Simulation summary

compound & symmetry & functional & remark & result \\
\hline
KPSe₂S & Immm, No. 71 & r2SCAN+rVV10 & - & mean Bader basin volume V$_{Bader}$ of K 22.5 Å^3; mean Bader basin volume V$_{Bader}$ of P 13.7 Å^3; mean Bader basin volume V$_{Bader}$ of Se 37.2 Å^3; mean Bader basin volume V$_{Bader}$ of S 27.7 Å^3 \\
hexagonal HoCsS$_{2}$ & P6$_{3}$/mmc & r2SCAN+rVV10 & 4f levels left out & energy above the convex hull 0.0 meV atom⁻¹; density 5.34 g/cm^3 \\
triclinic V$_{6}$CuO$_{15}$ & P1 & r2SCAN+U & - & mean Bader effective charge Q$_{B}$ of Cu 1.08 e; mean Bader effective charge Q$_{B}$ of V 2.29 e; mean Bader effective charge Q$_{B}$ of O -0.99 e \\
tetragonal PtCaSi$_{3}$ & I4mm & r²SCAN & - & free-carrier plasma energy without interband screening 4.82 eV; smallest principal Drude plasma energy ħω_p 4.28 eV; lowest plasmon energy 16.84 eV; −ε′/ε″ (633 nm) 0.19; opaque-surface solar absorptance α$_{sol}$ 42 %; VLT (10 nm film) 34 % \\
monoclinic In$_{3}$HgF$_{3}$ & P2$_{1}$/m & r2SCAN+rVV10 & - & electron occupation of the 5d subshell per mercury atom 9.9; normalized first moment of the occupied Hg 5d projected density of states about E$_{F}$ -7.65 eV; electron occupation of the 5s subshell per indium atom 1.4; normalized first moment of the occupied In 5s projected density of states about E$_{F}$ -4.33 eV; electron occupation of the 5p subshell per indium atom 1.1; normalized first moment of the occupied In 5p projected density of states about E$_{F}$ -4.60 eV \\
monoclinic Cs$_{2}$PS$_{4}$ & P2$_{1}$/m & r2SCAN+rVV10 & - & P 3p PDOS at E$_{F}$ (states/eV/P atom) 0.007; S 3p PDOS at E$_{F}$ (states/eV/S atom) 0.13 \\
Rb2PrErTe4 & P2/m & r2SCAN+rVV10 & 4f levels left out & calculated bandgap 1.53 eV \\
orthorhombic MoWV & Amm2 & r²SCAN & - & distance between the nearest vanadium and molybdenum atoms 2.67 Å; distance between the nearest tungsten and molybdenum atoms 2.67 Å; shortest V–V distance 2.68 Å \\
monoclinic C$_{13}$H$_{15}$FN$_{2}$O$_{2}$ & C2/c & r2SCAN+rVV10 & - & electron effective mass for density of states calculations 7.9 m_e; effective density of states for electrons at room temperature 5.6e+20 cm^-3; E$_{CB2}$ − E$_{CB1}$ 0.31 eV; m$_{h}$ 9.2 m_e; hole density-of-states effective mass 6.3 m_e; valence band effective density of states N$_{v}$ at room temperature 3.9e+20 cm^-3 \\
triclinic Cu$_{5}$Pt$_{4}$Co & P-1 & r²SCAN & - & magnetization 0.25 T; spin polarization P at the Fermi energy -29 % \\
hexagonal V$_{4}$GeSiC$_{2}$ & P-6m2 & r²SCAN & - & G 118 GPa; Young's modulus 297 GPa; Poisson's ratio (μ) 0.26; density 5.95 g/cm^3; inverse volume compressibility 208 GPa; universal anisotropy factor A$_{U}$ 0.76 \\
MnV5(PO4)6 & P1 & r2SCAN+U & - & net spin moment 0.28 Bohr magnetons per atom \\